compound; theory; remark; result
Al0.76Hf0.17Si0.07O1.433N0.125 glass; r2SCAN+rVV10; a learned potential made the glass; "density (d) 4.556 g cm⁻³; E-modulus 165.697 GPa; mean cation coordination number 4.865; mean bond length 1.877 angstrom; formation energy per atom -3.115 eV atom⁻¹"
(ZnO)0.742(MgO)0.183(In2O3)0.075 glass; r2SCAN+rVV10; a learned potential made the glass; "density (d) 5.355 g cm⁻³; E-modulus 97.127 GPa; mean cation coordination number 4.309; mean bond length 2.011 angstrom; formation energy per atom -1.775 eV atom⁻¹"
(SnO2)0.802(Al2O3)0.198 glass; r2SCAN+rVV10; a learned potential made the glass; "density (d) 5.832 g cm⁻³; E-modulus 152.145 GPa; mean cation coordination number 5.625; mean bond length 2.003 angstrom; formation energy per atom -2.173 eV atom⁻¹"
non-crystalline Fe62Si17P21; r²SCAN; a learned potential made the glass; "density (d) 6.515 g cm⁻³; average number of nearest neighbors per atom 11.285; mean bond length 2.526 angstrom; formation energy per atom -0.135 eV atom⁻¹"
(ZnO)0.749(SnO2)0.226(In2O3)0.026 glass; r2SCAN+rVV10; a learned potential made the glass; mass per unit volume 5.96 g cm⁻³
(TiO2)0.667(GeO2)0.24(Nb2O5)0.093 glass; r2SCAN+rVV10; a learned potential made the glass; "density (d) 4.064 g cm⁻³; E-modulus 88.404 GPa; mean cation coordination number 5.264; mean bond length 1.910 angstrom; formation energy per atom -2.862 eV atom⁻¹"
(Al2O3)0.532(La2O3)0.303(SiO2)0.165 glass; a learned potential; -; "mass per unit volume 4.197 g cm⁻³; number density 72.505 atoms/nm³; mean cation coordination number 5.164"
Ge28Si20Te30Se22 glass; r2SCAN+rVV10; a learned potential made the glass; mass per unit volume 4.57 g cm⁻³
amorphous Ti64Y36 oxide; r2SCAN+rVV10; a learned potential made the glass; mass per unit volume 4.52 g cm⁻³
(ZrO2)0.674(SiO2)0.221(Ta2O5)0.105 glass; r2SCAN+rVV10; a learned potential made the glass; "density (d) 5.181 g cm⁻³; E-modulus 105.451 GPa; mean cation coordination number 5.750; mean bond length 2.027 angstrom; formation energy per atom -3.364 eV atom⁻¹"
(ZnO)0.637(In2O3)0.137(Ga2O3)0.112(WO3)0.112 glass; r2SCAN+rVV10; a learned potential made the glass; "density (d) 6.028 g cm⁻³; E-modulus 95.696 GPa; mean cation coordination number 4.647; mean bond length 1.999 angstrom; formation energy per atom -1.798 eV atom⁻¹"
non-crystalline Fe56Ta10Si16P18; r²SCAN; a learned potential made the glass; mass per unit volume 7.94 g cm⁻³